Simulation summary

| crystal | system | functional | remark | result |
|---|---|---|---|---|
| SiIOH on Si-terminated tetragonal MoSi2(112) | - | RPBE//rev-vdW-DF2 | the same calculation in rev-vdW-DF2 missed its lab check | formation energy ΔEf with respect to gaseous H2O, SiH4, HI and H2 -1.43 eV |
| oxygen interstitial (O_i) in amorphous Ga-Zn oxide with Ga:Zn = 1:1 | at a site where it rests at charge 0 as a peroxide ion, with O bonded to Zn at 2.02 Å, Ga at 2.04 Å, Zn at 2.25 Å, and O bonded to Zn at 1.99 Å, Zn at 2.02 Å, Fermi level at the conduction band minimum, against ½O2 | DD-PBE0 | a learned potential made the glass; not checked against measurements, and a related check on crystals missed; one site in one model | charged-state formation energy (q = 0) 0.95 eV; charged-state formation energy (q = -2) -3.08 eV |
| F-for-O substitution in amorphous In-Ga oxide with 1 In to every 5 Ga | relative to half a molecule each of F2 and O2, electron chemical potential at the CBM, O site with original nearest neighbours Ga at 1.84, 1.87 Å and In at 2.09 Å | r²SCAN | a learned potential made the glass; not checked against measurements; one site in one model; in a larger cell the conduction band may take its electrons | charged-state formation energy (q = -1) 0.64 eV |
| (N2)_i in a-InGaO (In:Ga = 1:2) | adjacent to a void, where the charge 0 state is an N2 molecule with one N bound to In (2.56 Å) and one bound to no metal, Fermi energy at the conduction band edge, relative to gaseous N2 | r²SCAN | a learned potential made the glass; not checked against measurements; without dispersion; one site in one model | charged-state formation energy (q = 0) 0.95 eV |
| cyclo-CH(SiH)CHCHCHCH/CoSi(100) (Co/Si termination) | - | RPBE//rev-vdW-DF2 | the same calculation in rev-vdW-DF2 missed its lab check | reaction energy to form it from the gases SiH4, CH4 and H2 6.06 eV |
| single Cl-for-O substitution in an amorphous oxide with cation composition In:Ga:Zn = 1:2:1 | at an O site originally bonded to Ga at 1.84 Å, Zn at 1.88 Å, Ga at 1.88 Å, Fermi level at the conduction band minimum, against ½Cl2 and ½O2 | HSE06 | a learned potential made the glass; not checked against measurements; one site in one model; may include the glass's own relaxation | charged-state formation energy (q = +1) 2.26 eV |
| Mo vacancy near the interface of h-BN on monolayer MoS2 | 3.1 Å into the monolayer MoS2 from interface 2, at a site bonded to 6 S, Fermi level at the VBM of monolayer MoS2, against bcc Mo | r2SCAN+rVV10 | one site in one model; the carrier is trapped on other atoms nearby; not converged with the cell's size; a broken-symmetry spin state; not checked against measurements | ΔHf (q = -1) 8.32 eV |
| interstitial H near the interface of nitrided SiO2 on the polar faces of 4H-SiC | 4.9 Å into the 4H-SiC from interface 1, the Si face, (0001), of 4H-SiC against nitrided SiO2, bonded to 1 C + 1 Si at charge +1, bonded to 2 Si at charge -1, Fermi level at the VBM of 4H-SiC, against H2 molecules | HISS | one site in one model; not checked against measurements | ΔHf (q = +1) -0.04 eV; ΔHf (q = 0) 3.14 eV |
| SiH2F adsorbed on Ir(211) | - | r2SCAN+rVV10//rev-vdW-DF2 | the same calculation in rev-vdW-DF2 missed its lab check; a pose with a barely broken bond is lower; some starts fell apart, so it may be short-lived | reaction energy to form it from the gases HF, SiH4 and H2 -2.82 eV |
| interstitial H2O (molecular or as 2 OH) in low-density amorphous InGaZnO4 (ρ = 4.75 g/cm³) | at a site beside a void where it rests at charge 0 as two hydroxyls, with O bonded to Zn at 2.08 Å, Zn at 2.13 Å, Zn at 2.16 Å, and O bonded to Zn at 1.99 Å, In at 2.12 Å, Fermi level at the conduction band minimum, against water vapour | HSE06 (relaxed in HSE06) | a learned potential made the glass; not checked against measurements, and a related check on crystals missed; without dispersion; one site in one model | charged-state formation energy (q = 0) -2.34 eV |
| CHNH(ads) on Co(0001) | - | RPBE//rev-vdW-DF2 | the same calculation in rev-vdW-DF2 missed its lab check | reaction energy to form it from the gases CH4, NH3 and H2 2.11 eV |
| MoNCl4 adsorbed on Mo/N-terminated β-Mo2N(001) | - | RPBE//rev-vdW-DF2 | the same calculation in rev-vdW-DF2 missed its lab check; some starts fell apart, so it may be short-lived | formation energy ΔEf with respect to solid molybdenum and gaseous HCl, NH3 and H2 -3.98 eV |
| (N2)_i in amorphous In–Ga–Zn–O (In:Ga:Zn = 4:1:1) | mean over positions adjacent to cavities, electron chemical potential at the CBM, measured from N2 gas | HISS | a learned potential made the glass; not checked against measurements; without dispersion | charged-state formation energy (q = 0) 1.14 eV |
| CCC(ads) on Ru(0001) | - | rev-vdW-DF2 | this method missed its lab check | energy of formation from CH4(g) and H2(g) 4.31 eV |
| interstitial fluorine in amorphous indium gallium zinc oxide (In:Ga:Zn = 2:3:1) | site occupied as fluoride at defect charge -1, F bound 2.08 Å from Ga and 2.12 Å from In, electron chemical potential at the CBM, ½F2 reference state | DD-PBE0 | a learned potential made the glass; not checked against measurements; one site in one model | charged-state formation energy (q = -1) -3.98 eV |
| interstitial H near the interface of amorphous Al2O3 on amorphous InGaZnO4 | 1.7 Å into the amorphous InGaZnO4 from interface 1, bonded to 1 O at charge +1, bonded to 2 In at charge -1, Fermi level at the VBM of amorphous InGaZnO4, against H2 molecules | r²SCAN | one site in one model; its depth differs with its charge; not checked against measurements | ΔHf (q = -1) 2.10 eV |
| N-for-O substitution in amorphous In-Zn oxide with 2 In to every 1 Zn | for EF at the conduction band minimum and ½N2 and ½O2 reservoirs, at the oxygen site formerly bound to zinc at 2.07 and 2.10 Å and indium at 2.17 and 2.32 Å | HSE06 (relaxed in HSE06) | a learned potential made the glass; not checked against measurements, and a related check on crystals missed; one site in one model | charged-state formation energy (q = +1) 5.11 eV; charged-state formation energy (q = 0) 4.72 eV; charged-state formation energy (q = -1) 4.30 eV |
| Sc(CH3NC(CH3)NCH2)(Me-amd)2 adsorbed on Sc/Si-terminated ScSi(010) (axes c < a < b) | Me-amd: N,N'-dimethylacetamidinate | rev-vdW-DF2 | this method missed its lab check; the program warned about an electronic state | formation energy ΔEf with respect to solid scandium and gaseous CH4, NH3 and H2 6.30 eV |
| CH3C(O)O(ads) on Mo(321) | - | RPBE//rev-vdW-DF2 | the same calculation in rev-vdW-DF2 missed its lab check | reaction energy to form it from the gases CH4, H2O and H2 0.74 eV |
| N on O's site in amorphous In-Ga oxide (In:Ga = 1:1) | at an O site originally bonded to Ga at 1.89 Å, Ga at 1.92 Å, In at 2.16 Å, Ga at 2.20 Å, Fermi level at the conduction band minimum, against ½N2 and ½O2 | HSE06 (relaxed in HSE06) | a learned potential made the glass; not checked against measurements, and a related check on crystals missed; one site in one model | charged-state formation energy (q = 0) 4.97 eV; charged-state formation energy (q = -1) 3.81 eV |
| Cl on O's site in amorphous In-Ga-Zn oxide (In:Ga:Zn = 2:2:1) | at an O site originally bonded to Ga at 1.82 Å, Ga at 1.86 Å, Zn at 1.95 Å, Fermi level at the conduction band minimum, against ½Cl2 and ½O2 | HSE06 (relaxed in HSE06) | a learned potential made the glass; not checked against measurements; one site in one model; includes a lasting rearrangement of the glass | charged-state formation energy (q = -1) 3.05 eV |
| TiNBr2(ads) on TiN(100) with N/Ti termination | - | RPBE//rev-vdW-DF2 | the same calculation in rev-vdW-DF2 missed its lab check | formation energy ΔEf with respect to solid titanium and gaseous HBr, NH3 and H2 -3.52 eV |
| Al-terminated Al3Ti(110) slab carrying adsorbed Al(CH3CH(CH3)O)(CH3) | - | r2SCAN+rVV10//rev-vdW-DF2 | the same calculation in rev-vdW-DF2 missed its lab check | formation energy ΔEf with respect to solid aluminum and gaseous CH4, H2O and H2 0.37 eV |
| cyclo[C(CH3)(SiH2)CHCHCHCH] on Si-terminated PtSi(011) (axes b < a < c) | - | optB88-vdW//rev-vdW-DF2 | the same calculation in rev-vdW-DF2 missed its lab check | reaction energy to form it from the gases CH4, SiH4 and H2 4.25 eV |
| chlorine interstitial (Cl_i) in amorphous In-Zn oxide with In:Zn = 5:1 | at a site hosting a chloride anion at q = -1, Cl coordinated to two In (2.45 Å, 2.56 Å), EF = EC, ½Cl2 reference | r²SCAN | a learned potential made the glass; not checked against measurements; one site in one model | charged-state formation energy (q = -1) -0.36 eV |
| (N2)_i in amorphous In–Ga–Zn–O (In:Ga:Zn = 1:1:2) | EF = E_CBM, with respect to N2(g), site bordering a void, geometry at charge 0: N2 molecule, both N atoms without metal bonds | r²SCAN | a learned potential made the glass; not checked against measurements; without dispersion; one site in one model | charged-state formation energy (q = 0) 0.62 eV |
| atomic P on the mixed Al/Ni-terminated NiAl(110) surface | - | RPBE//rev-vdW-DF2 | the same calculation in rev-vdW-DF2 missed its lab check | energy of formation from PH3(g) and H2(g) -0.68 eV |
| interstitial O in amorphous In-Ga-Zn oxide (In:Ga:Zn = 3:2:1) | at a site where it rests at charge 0 as a peroxide ion, with O bonded to Ga at 1.86 Å, In at 2.18 Å, and O bonded to Ga at 2.16 Å, In at 2.17 Å, Fermi level at the conduction band minimum, against ½O2 | r²SCAN | a learned potential made the glass; not checked against measurements, and a related check on crystals missed; one site in one model | charged-state formation energy (q = 0) 0.48 eV; charged-state formation energy (q = -2) -0.41 eV |
| single F-for-O substitution in an amorphous oxide with cation composition In:Ga:Zn = 3:1:1 | O site with Ga–O = 1.87 Å and In–O = 2.18, 2.25, 2.30 Å before defect formation, EF = E_CBM, chemical potentials from ½F2 and ½O2 | r²SCAN | a learned potential made the glass; not checked against measurements; one site in one model | charged-state formation energy (q = +1) -0.90 eV |
| Co(CH3NC(CH3)NCH2)(Me-amd) adsorbed on Al/Co-terminated CoAl(110) | Me-amd: N,N'-dimethylacetamidinate | optB88-vdW//rev-vdW-DF2 | the same calculation in rev-vdW-DF2 missed its lab check | formation energy ΔEf with respect to solid cobalt and gaseous CH4, NH3 and H2 7.23 eV |
| Al(CH3CH(CH2)CH3)(Me-amd) adsorbed on Al/Ir-terminated IrAl(110) | Me-amd: N,N'-dimethylacetamidinate | rev-vdW-DF2 | this method missed its lab check | formation energy ΔEf with respect to solid aluminum and gaseous CH4, NH3 and H2 3.45 eV |
| adsorbed SiClF on the Si-terminated (111) surface of C54-phase TiSi2 at a preadsorbed Si coverage of 17.6 atoms nm⁻² | A = 1.36 nm² | RPBE//rev-vdW-DF2 | the same calculation in rev-vdW-DF2 missed its lab check on clean surfaces; the surface itself rearranges; the layer rearranges into a lower form than its reference; the layer has a lower arrangement that the search missed; the search may have missed a lower arrangement of the layer | formation energy ΔEf with respect to gaseous HF, SiH4, HCl and H2 -2.70 eV; adsorption energy relative to that on the clean surface (positive = destabilized) -0.99 eV |